Simulation summary

With r2SCAN ΔSCF, we obtain for a W atom (bonded to 1 O at 1.99 Å and 10 W at 2.64 to 3.28 Å; 2.3 Å from the defect's centre; in the electrode's outer plane) at an O vacancy (1.8 Å into the monoclinic HfO2(010) from the electrode's outer plane) in a stack of W(110)/m-HfO2(010)/W(110) stack with 5.6 extra O atoms per nm² (remark: atoms' shifts narrowly missed their lab check; one small model of the interface) a core-level W 4f binding-energy shift (relative to the same atom without the defect) of -0.30 eV.
Calculations on a W atom (bonded to 5 Se at 2.47 to 2.52 Å; 2.9 Å from the defect's centre; 3.0 Å into the monolayer WSe2 from the other interface) at a Se vacancy with added 2 F (charge -1; spin moment 1 μB; 1.3 Å into the monolayer WSe2 from the interface) in a stack of a-HfO2/ML-WSe2 with r2SCAN ΔSCF on HSE06+D3(BJ) geometries (remark: atoms' shifts narrowly missed their lab check; one small model of the interface; the mean of any spin-split line) yield a core-level W 4f binding-energy shift (relative to the same atom without the defect) of -0.50 eV.
With r2SCAN ΔSCF, we obtain for a W atom (bonded to 2 O at 2.18 to 2.26 Å and 10 W at 2.65 to 3.21 Å; 3.6 Å from the defect's centre; in the electrode's outer plane) at F on O's site (1.8 Å into the amorphous Al2O3 from the electrode's outer plane) in a stack of amorphous Al2O3 capacitor with W(110) electrodes and 6.2 excess O atoms per nm² (remark: atoms' shifts narrowly missed their lab check; one small model of the interface; the stack has a lower, rebuilt form; includes a wider rearrangement of the stack; atoms move off their sites) a core-level W 4f binding-energy shift (relative to the same atom without the defect) of -0.48 eV.
Calculations on a W atom (bonded to 5 S at 2.37 to 2.41 Å; 2.4 Å from the defect's centre; 3.0 Å into the monolayer WS2 from the other interface) at an S vacancy (charge -1; spin moment 1 μB; 1.5 Å into the monolayer WS2 from the interface) in a stack of a-HfO2/ML-WS2 with HSE06 ΔSCF on HSE06+D3(BJ) geometries (remark: atoms' shifts narrowly missed their lab check; one small model of the interface; the mean of any spin-split line) yield a core-level W 4f binding-energy shift (relative to the mean line inside the monolayer WS2 without the defect) of -0.93 eV.
Calculations on a W atom (bonded to 1 O at 2.16 Å, 1 Si at 2.61 Å and 8 W at 2.65 to 3.25 Å; 2.0 Å from the defect's centre; in the electrode's outer plane) at an O vacancy (1.7 Å into the amorphous SiO2 from the electrode's outer plane) in a stack of amorphous SiO2 capacitor with W(110) electrodes and 1.8 excess O atoms per nm² with PBEsol ΔSCF on r2SCAN geometries (remark: atoms' shifts narrowly missed their lab check; one small model of the interface; the stack has a lower, rebuilt form) yield a core-level W 4f binding-energy shift (relative to the same atom without the defect) of -0.29 eV, an initial-state part of the W 4f shift (relative to the same atom without the defect) of -0.34 eV and a final-state (screening) part of the W 4f shift (relative to the same atom without the defect) of 0.05 eV.